Calculated properties

According to PET-OMAD-S (machine-learned potential), chalcopyrite silver indium sulfide has a formation energy of -0.43 eV atom⁻¹.